Simulation summary

formula & theory & remark & film–substrate separation [Å] \\
\hline
Ir(111)/Sc2Si2O7(110) interface & r²SCAN+rVV10 & - & 2.13 \\
Al3Sc(111) on K-ended KMgF3(001) (cubic perovskite structure) & r²SCAN+rVV10 & the interface didn't stay intact & 2.52 \\
Pb(001)/CaMoO4(001) interface & r²SCAN+rVV10 & - & 2.98 \\
Ag(001)/CaTiO3(001) interface & r²SCAN+rVV10 & - & 2.24 \\
TiAl(101)/BaO-ended BaTiO3(001) interface & r²SCAN+rVV10 & the interface didn't stay intact & 2.48 \\
Nb(110)/MoO2(010) interface & r²SCAN+rVV10 & - & 1.04 \\
Y(0001)/NaCl(110) interface & r²SCAN+rVV10 & - & 2.28 \\
Cr(110) on CoSi2(111) (fluorite structure) & r²SCAN+rVV10 & - & 1.97 \\
In(101)/MgWO4(010) interface & r²SCAN+rVV10 & - & 2.82 \\
Ni(111)/bixbyite-structured In2O3(110) interface & r²SCAN+rVV10 & - & 1.49 \\
Nb(110)/NbB(010) interface & r²SCAN+rVV10 & - & 2.28 \\
CoAl(110)/rutile-structured TiO2(101) interface & r²SCAN+rVV10 & - & 1.55 \\
Mo(110)/rutile-structured SiO2(110) interface & r²SCAN+rVV10 & - & 1.92 \\
Pt3Sn(111) on Sr-ended SrSnO3(010) (orthorhombic perovskite structure) & r²SCAN+rVV10 & - & 2.66 \\
Ti(0001)/YOF(0001) interface & r²SCAN+rVV10 & - & 1.23 \\
CuAu(101)/BP(110) interface & r²SCAN+rVV10 & - & 1.94 \\
CuZn(110) on Ti-ended CaTiO3(010) (orthorhombic perovskite structure) & r²SCAN+rVV10 & - & 2.40 \\
Rh(111)/NiSi(111) interface & r²SCAN+rVV10 & - & 1.58 \\
Ag(001)/corundum-structured Al2O3(0001) interface & r²SCAN+rVV10 & - & 2.20 \\
Cu(111) on HfO2(−111) (baddeleyite structure) & r²SCAN+rVV10 & - & 1.76 \\
Ru(0001) on Al2SiO5(001) (andalusite structure) & r²SCAN+rVV10 & - & 1.99 \\
Mg(0001)/CaF2(110) interface & r²SCAN+rVV10 & - & 2.60 \\
Ir(001)/MoO3(100) interface & r²SCAN+rVV10 & - & 1.87 \\
CuZn(110)/La2O3(0001) interface & r²SCAN+rVV10 & - & 2.26 \\